Compound & Space group & Case & Theory & Remark & Result \\
\hline
amorphous In-Ga-Zn oxide (In:Ga:Zn = 1:2:1) & - & O atom (of a hydroxyl; neighbours Ga at 2.05 Å (which has 4 O), Zn at 2.07 Å (4 O), In at 2.28 Å (5 O); H at 0.970 Å; 0.97 Å from the defect) at interstitial H (charge -1; as a hydroxyl; nearest metals Ga at 2.3 Å, Zn at 2.3 Å, In at 2.6 Å, Ga at 2.8 Å and Ga at 3.0 Å) & r2SCAN ΔSCF & a learned potential made the glass; it may ionize in a larger cell; metals trap two of the electrons, and in HSE06 such forms are almost never as stable as charge +1; without the cell's charged background, about 0.2 eV higher per unit of positive charge & O 1s binding energy relative to the average for oxygen in the defect-free film 1.95 eV \\
one In atom on free-standing pristine monolayer 1T-SnS2 & - & - & HSE06+rVV10 on r2SCAN+rVV10 geometries & the same calculation in r2SCAN+rVV10 missed its lab check; may not be converged & saddle-point energy for passing through, measured from the free-atom limit 1.42 eV \\
NiAl(110) slab with Al/Ni termination carrying adsorbed Al(CH3CH(CH2)CH3)F2 & - & - & optB88-vdW//rev-vdW-DF2 & the same calculation in rev-vdW-DF2 missed its lab check on binding energies & adsorption free energy in the harmonic approximation at 200 °C and 10 Pa -0.60 eV; adsorption free energy in the harmonic approximation at 300 °C and 10 Pa -0.32 eV; adsorption free energy in the harmonic approximation at 400 °C and 10 Pa -0.04 eV \\
diamond cubic Si & Fd-3m & Fe on Si's site, with the pure elements as reservoirs & DFT-HSE06 & a hybrid suits this metal reservoir poorly; not checked against measurements & midgap formation energy 2.56 eV; favoured charge state with the Fermi energy at the middle of the band gap 0.00 e; defect formation energy at the valence band maximum (q = 0) 2.56 eV; defect formation energy at the valence band maximum (q = -1) 3.30 eV \\